Calculated properties

Crystal & Symmetry & Case & Theory & Remark & ρ_ph(300 K) in the ab plane [μΩ-cm] & c-axis resistivity due to electron-phonon scattering at room temperature [μΩ-cm] & λ_e-ph & Electron mean free path λ (300 K) [nm] \\
\hline
hexagonal Ti2RhC & P6_3/mmc & constrained to the V2RhC lattice & DFT-PBEsol & - & 9.369 & 20.30 & 0.220 & 11.84 \\
tetragonal Zr6CB5 & P4/mmm & constrained to the Zr6CN5 lattice & DFT-r2SCAN & - & 7.390 & 10.30 & 0.424 & 10.14 \\
rhombohedral Mg2IrAl3 & R-3m & - & DFT-r2SCAN & - & 22.78 & 17.78 & 0.443 & 9.304 \\
tetragonal RuMo5Al2 & P-4m2 & - & DFT-r2SCAN & - & 20.48 & 19.07 & 0.401 & 6.118 \\
tetragonal Mg2HfZrCu4 & P4/mmm & - & DFT-r2SCAN & - & 16.35 & 16.06 & 0.291 & 9.002 \\
tetragonal CdTiTa & P4/nmm & - & DFT-r2SCAN & - & 23.61 & 93.09 & 0.392 & 6.309 \\
tetragonal TiAuZn2 & P4/mmm & - & DFT-r2SCAN & - & 22.85 & 48.49 & 0.627 & 3.494 \\
tetragonal ScRhAu2 & I4/mmm & - & DFT-r2SCAN & - & 22.50 & 10.07 & 0.167 & 15.99 \\
HfRhP & P-62m & - & DFT-r2SCAN & doubtful & 235.6 & 178.0 & 0.765 & 2.015 \\
rhombohedral SrMgIrGa & R3m & constrained to the SrMgNiGa lattice & DFT-r2SCAN & - & 23.59 & 227.0 & 0.625 & 5.120 \\
TiW3 & P4/mmm & - & DFT-r2SCAN & - & 6.991 & 8.163 & 0.318 & 10.79 \\
tetragonal Ta5Mo3 & P4/mmm & - & DFT-r2SCAN & - & 10.02 & 17.55 & 0.657 & 7.274 \\
Zr3CN2 & P-3m1 & - & DFT-r2SCAN & - & 15.52 & 15.88 & 0.654 & 6.016 \\
hexagonal Ti6RuAlC4 & P-6m2 & - & DFT-r2SCAN & doubtful & 24.27 & 75.64 & 0.384 & 8.027 \\
SrZnSi & I41md & - & DFT-r2SCAN & - & 52.56 & 413.1 & 0.335 & 4.322 \\
hexagonal WNb3C4 & P-6m2 & - & DFT-PBEsol & - & 38.70 & 41.05 & 0.976 & 2.326 \\
tetragonal RuIr & P4/nmm & - & DFT-PBEsol & - & 6.835 & 8.316 & 0.534 & 6.481 \\
hexagonal ScZrNi4Ga2 & P-6m2 & constrained to the LaZrNi4Ga2 lattice & DFT-r2SCAN & - & 25.76 & 91.78 & 0.494 & 3.965 \\
tetragonal RuIrCu & P4/nmm & - & DFT-r2SCAN & - & 13.46 & 24.21 & 0.572 & 5.559 \\
rhombohedral LaCuO3 & - & -2.4% uniaxial strain parallel to [0001] & DFT-PBEsol & - & 26.46 & 24.82 & 0.328 & 7.240 \\
tetragonal ZnScSe2 & P4/mmm & constrained to the MgScSe2 lattice & DFT-r2SCAN & - & 25.72 & 32.54 & 0.464 & 5.636 \\
hexagonal molybdenum mononitride & P6_3/mmc & P = 3 GPa & DFT-r2SCAN & - & 12.90 & 53.95 & 0.712 & 4.827 \\
trigonal NbTa2Mo6 & P-31m & - & DFT-r2SCAN & - & 5.162 & 4.614 & 0.253 & 17.11 \\
Hf2BSe MAX phase & - & - & DFT-r2SCAN & - & 18.83 & 114.6 & 0.354 & 6.477 \\